{"formula": "orthorhombic HfNb₅", "sg": "Cmmm", "case": "under an applied pressure of 7.5 GPa", "xc": "HSE06 hybrid DFT", "volume [Å³ per atom]": 17.8}